Computed values

hydroxylated α-cristobalite SiO2(101) (single silanols, 4.9 OH/nm²), band of the Hf-Cl stretch of Cl bonded to Hf (the lower in wavenumber of 2 such; one mode per cell) at the reacting site after the step O-HfCl3* + N2H4 → O-HfCl2(NHNH2)* + HCl (earlier: HfCl4 binds at O-H and loses Cl as HCl), in-plane cell area of 1.6 nm² by r²SCAN+rVV10 (remark: not checked against measurements; the product may have lower forms; less sure, as it couples to atoms that were held) -> surface-normal component of the infrared intensity per cell 4.7 km/mol
a-InGaZnO4 (low density, 5.24 g/cc), Ga atom (bonded to 4 O; 3.77 Å from the defect) at an O vacancy holding two H (charge 0; as two H on metals; the missing O was bonded to 2 Ga and 1 Zn; nearest metals Ga at 1.7 Å, Ga at 1.9 Å, Zn at 3.4 Å, In at 3.9 Å and Ga at 4.1 Å) by r2SCAN (remark: such values missed their lab check; a learned potential made the glass) -> ⁷¹Ga QCC (C_Q) 15.1 MHz, quadrupolar asymmetry 0.58
rutile PtO2 in P42/mnm, r2SCAN structure by LAK + Boltzmann transport with a constant mean free path (remark: the same calculation in r2SCAN missed its lab check; it has a gap, or nearly one, in some functional, so may be no metal; the lattice has imaginary phonons at 295 K in one or more functionals) -> apparent carrier concentration from the magnitude of the mean Hall coefficient at 295 K 0.226 ×10²² cm⁻³, Hall mobility at 295 K divided by the mean free path in nm 4.34 cm²/Vs
bare Cu(111), HfCl4 adsorbed on a full inhibitor layer of hexafluoroacetylacetone (enol) (bound by Hhfac → C5HO2F6* + ½ H2; 2.7 per nm²), less one molecule per cell,, 1.48 nm² cell by r²SCAN+rVV10 (remark: not checked against measurements) -> adsorption energy of the intact molecule, negative when bound -1.24 eV